Simulation summary

Formula, Space group, Method, Result
Ba4Ru2WO12, R3m, DFT-r2SCAN, formation energy from the elements -2.4 eV/atom
In2AgTi, P4/mmm, DFT-r2SCAN, "ε″ (interband, 0.5 eV) 50; ε″ (interband, 0.75 eV) 29; ε″ (interband, 1 eV) 25; ε″ (interband, 1.25 eV) 25; ε″ (interband, 1.5 eV) 22; ε″ (interband, 2 eV) 24"